First-principles data

cubic OsSi (Pm3̄m), osmium–silicon divacancy by RPBE (remark: not checked against measurements) => E_b for Si vacancy and Os vacancy (energy cost of separating the pair) -0.10 eV
tetragonal Al₃Nb (I4/mmm), complex of one Al atom on an Nb site and one Nb vacancy, D0_22 structure by r2SCAN (remark: not checked against measurements) => E_b for Nb vacancy and Al on Nb's site (energy cost of separating the pair) 0.15 eV
substitutional V on the Mo site next to a vacancy of S in a freestanding 2H-MoS₂ monolayer by r2SCAN+rVV10 (remark: not checked against measurements) => E_b for neutral pair from neutral constituents (energy cost of separating the pair) 0.31 eV
orthorhombic HfAl (Cmcm), complex of one Al atom on an Hf site and one Hf vacancy by r2SCAN (remark: not checked against measurements; its lowest form is Al vacancy plus 2 × Al on Hf's site) => E_b for Al vacancy and 2 × Al on Hf's site (energy cost of separating the pair) 0.86 eV